| compound | symmetry | theory | E_f [eV per atom] |
|---|---|---|---|
| cubic SnNiBa2O6 | No. 225 | r²SCAN | -1.96 |